α-cristobalite SiO2(101) with a single-silanol surface concentration of 4.9 × 10¹⁴ cm⁻², reaction O-H* + SiHCl3 → O-SiCl3* + H2 (first ligand exchange), 1.63 nm² cell
functional: HSE06-D3(BJ)//r2SCAN+rVV10 with a CCSD(T) cluster correction
remark: r2SCAN+rVV10 missed its lab check on barriers
activation energy E_a measured from the adsorbed state: 1.67 eV
transition-state energy relative to the separated reactants: 1.16 eV
reverse barrier from the adsorbed products: 2.59 eV
largest energy rise from any state to any later state along the reaction coordinate, including product desorption: 1.67 eV

Si(111) capped by a monolayer of H, one on each topmost Si, etch step (*Si)Ge(OH)3 → *Si(OH) + Ge(OH)2(g) (Ge(OH)2 leaving), 1.15 nm² cell
functional: RPBE//r2SCAN+rVV10
remark: r2SCAN+rVV10 missed its lab check on barriers
ΔE‡: 1.01 eV
reverse barrier from the adsorbed products: 1.24 eV